* Pd₂RuTa(100) (P4/mmm, no. 123), a half layer of RuPd termination above TaPd: r2SCAN outward displacement of the outermost Ru atoms relative to the slab centre -0.16 angstrom, outward displacement of the outermost Pd atoms relative to the slab centre -0.16 angstrom
* Cs3SbO3 (P213), (100) surface, ending in O over Cs, SbO and O: r2SCAN+rVV10 outward displacement of the outermost O atoms relative to the slab centre -0.30 angstrom
* TaNb2B4 (Immm), (001) surface, ending in Nb over B: r2SCAN outward displacement of the outermost Nb atoms relative to the slab centre -0.06 angstrom
* BrH₂Tb(0001) (R-3m, no. 166), Br termination above Tb: r2SCAN+rVV10 outward displacement of the outermost Br atoms relative to the slab centre 0.00 angstrom
* C₁₄H₂₀CuN₄O₁₂Zn(100) (P-1, no. 2), O termination above H and HO: r2SCAN+rVV10 outward displacement of the outermost O atoms relative to the slab centre -0.31 angstrom
* Ba₂CaO₈V₂(01-12) (R-3m, no. 166), O termination above Ba: r2SCAN outward displacement of the outermost O atoms relative to the slab centre -0.01 angstrom
* MnPd₅(10-10) (P-62m, no. 189), 2 Pd termination above MnPd: r2SCAN outward displacement of the outermost Pd atoms relative to the slab centre -0.07 angstrom
* Mn2Ga5 (P4/mbm), (110) surface, ending in MnGa2 over 2 Ga: r2SCAN outward displacement of the outermost Mn atoms relative to the slab centre -0.08 angstrom, outward displacement of the outermost Ga atoms relative to the slab centre 0.32 angstrom
* In₄Sr₃Zn₂(100) (C2/m, no. 12), a half layer of Sr termination above In: r2SCAN outward displacement of the outermost Sr atoms relative to the slab centre -0.27 angstrom
* AlDyO₃(001) (Pnma, no. 62), 2 O termination above O: r2SCAN outward displacement of the outermost O atoms relative to the slab centre -0.18 angstrom
* CaFe₂O₂₄P₆Sb₂(0001) (R-3, no. 148), Fe termination above 3 O: r2SCAN+U outward displacement of the outermost Fe atoms relative to the slab centre -1.33 angstrom
* Ca2Co6P5 (I4/mmm), (101) surface, ending in Co over P, P, Co and Ca: r2SCAN outward displacement of the outermost Co atoms relative to the slab centre -0.14 angstrom
* AlCu(100) (C2/m, no. 12), Cu termination above Al: r2SCAN outward displacement of the outermost Cu atoms relative to the slab centre -0.03 angstrom
* La₂O₂Te(001) (I4/mmm, no. 139), a half layer of Te termination above La: r2SCAN outward displacement of the outermost Te atoms relative to the slab centre -0.32 angstrom
* BeCuGaSe₃(010) (Cm, no. 8), BeCuGaSe3 termination above BeCuGaSe3: r2SCAN outward displacement of the outermost Cu atoms relative to the slab centre -0.52 angstrom, outward displacement of the outermost Be atoms relative to the slab centre -0.54 angstrom, outward displacement of the outermost Ga atoms relative to the slab centre -0.49 angstrom
* LiO3 (Imm2), (110) surface, ending in O over LiO: r2SCAN outward displacement of the outermost O atoms relative to the slab centre -0.10 angstrom
* Cu₂O₃Sr(110) (Cmmm, no. 65), a half layer of Sr termination above O: r2SCAN outward displacement of the outermost Sr atoms relative to the slab centre -0.17 angstrom
* Ba₂Se₃Zn(100) (Pnma, no. 62), a half layer of Ba termination above Se: r2SCAN+rVV10 outward displacement of the outermost Ba atoms relative to the slab centre -0.48 angstrom
* Ba2RuOF6 (Cc), (010) surface, ending in F over F and Ba: r2SCAN outward displacement of the outermost F atoms relative to the slab centre -0.08 angstrom
* Heusler Pd₂SnY(110), Pd2SnY termination above Pd2SnY: r2SCAN outward displacement of the outermost Y atoms relative to the slab centre 0.23 angstrom, outward displacement of the outermost Pd atoms relative to the slab centre -0.13 angstrom, outward displacement of the outermost Sn atoms relative to the slab centre 0.02 angstrom
* Al₄Ga₂PdY(102) (P4/mmm, no. 123), Al termination above Ga: r2SCAN outward displacement of the outermost Al atoms relative to the slab centre -0.29 angstrom
* Zn2Ge3O8 (P4332), (100) surface, ending in half a plane of Zn over Ge3O8, 2 Zn, Ge3O8, 2 Zn, Ge3O8, 2 Zn and Ge3O8: r2SCAN outward displacement of the outermost Zn atoms relative to the slab centre -0.66 angstrom
* H₂O₁₄PdS₄(100) (P2₁/c, no. 14), H termination above O: r2SCAN+rVV10 outward displacement of the outermost H atoms relative to the slab centre -0.51 angstrom
* SeZn(110) (Fm-3m, no. 225), a half layer of SeZn termination above SeZn: r2SCAN outward displacement of the outermost Zn atoms relative to the slab centre -0.40 angstrom, outward displacement of the outermost Se atoms relative to the slab centre -0.08 angstrom
* MoSi2-type Ti₂Zn(103), Ti₂Zn termination above Ti₂Zn: r2SCAN outward displacement of the outermost Zn atoms relative to the slab centre 0.02 angstrom
* C14 TiZn2 (P63/mmc), (10-11) surface, ending in half a plane of Zn over 2 Zn: r2SCAN outward displacement of the outermost Zn atoms relative to the slab centre -0.20 angstrom
* Ga₃RuY(111) (Pm-3m, no. 221), a half layer of Y termination above 3 Ga: r2SCAN outward displacement of the outermost Y atoms relative to the slab centre -0.28 angstrom
* Cu₃F₈Sn(110) (C222, no. 21), a half layer of Cu termination above F: r2SCAN outward displacement of the outermost Cu atoms relative to the slab centre -1.08 angstrom
* AgYb(110) (Pm-3m, no. 221), AgYb termination above AgYb: r2SCAN outward displacement of the outermost Yb atoms relative to the slab centre 0.04 angstrom, outward displacement of the outermost Ag atoms relative to the slab centre -0.21 angstrom
* Ca2Pd6Ge (C2/m), (100) surface, ending in CaPd2 over Pd: r2SCAN outward displacement of the outermost Pd atoms relative to the slab centre -0.04 angstrom, outward displacement of the outermost Ca atoms relative to the slab centre 0.03 angstrom
* Ir₂NbTi(102) (P4/mmm, no. 123), Ir termination above TiNb: r2SCAN outward displacement of the outermost Ir atoms relative to the slab centre -0.38 angstrom
* orthorhombic CaHfO3 (Pnma), (001) surface, ending in 2 O over O: r2SCAN outward displacement of the outermost O atoms relative to the slab centre -0.28 angstrom